Within LDA, neutral interstitial C in Ca6Zn5Sn (space group Immm) (24-atom cell, from the pure elements) (remark: doubtful: it includes the strain energy of another functional's geometry) is found to have an energy of formation of 1.21 eV.
Experimentally, SnO2 (P42/mnm) has an electron affinity of 4.9 eV. rutile SnO2(101) (space group P4_2/mnm) (5.3 Å film) was studied in TASK, where its electron affinity (EA) equals 5.40 eV.
Within LDA, Zr6PdSn2 (space group P31m) is found to have a density of states within about 0.4 eV of the Fermi energy of 1.023 states/eV per atom.
The (111) surface of Cs2OsCl6 (space group Fm-3m) (11.7 Å film) was studied in PBEsol+SOC, where its largest on-site spin moment equals 1.079 μB and its largest magnitude of the atomic orbital moment μL equals 0.371 μB.
Within GGA-PBEsol, CdZnSi2As4 (space group I-4) is found to have an electron band mass of 0.06 m_e.
Hf2SeTe3 (space group P-3m1) was studied in r2SCAN+D3(BJ), where its unit-cell edge length a equals 7.828 Å and its lattice parameter c equals 6.708 Å.
TaNb2Cd2 (space group I4/mmm) was studied in r²SCAN, where its volume per atom equals 19.2 Å³/atom.
MgHg2Te3(010) (space group Imm2) (13.8 Å film) was studied in TASK, where its ionisation energy equals 5.56 eV.
Within r²SCAN, wolframite-type FeVO4(001) (space group P2/c) (7.1 Å film) (remark: not the ground state) is found to have a magnetic moment of 0.83 Bohr magnetons per atom.
Within GGA-PBEsol, Ta2Cr(001) (space group I4/mmm) (14.5 Å film) is found to have a surface formation energy of 2.80 J/m2.
A 2D form of InGa2Te3 (space group Cm) (2 layers) was studied in rVV10, where its electron band mass equals 0.20 m_e.
A neutral Nb vacancy in NbVB (space group I4/mmm) (30-atom cell, from the pure elements) was studied in GGA-PBEsol, where its energy of formation equals 6.00 eV.
A Se dopant on a Br site in PtBr2I2 (space group C2/m) (1 in 10) was studied in rVV10, where its total magnetization of the cell equals 1.062 μB and its largest on-site spin moment equals 0.511 μB.
The (100) surface of RbBaBr3 (space group Pmmn) (4.9 Å film) was studied in GGA-PBEsol, where its surface formation energy equals 0.20 J/m2.
The (100) surface of InGa2As3 (space group C2) (18.4 Å film) was studied in HSE, where its calculated Eg (direct) equals 1.270 eV.
Within r²SCAN, CdHgSSe (space group Cm) is found to have an average distance from Hg to its 4 nearest neighbors of 2.624 Å and an average distance from Cd to its 4 nearest neighbors of 2.607 Å.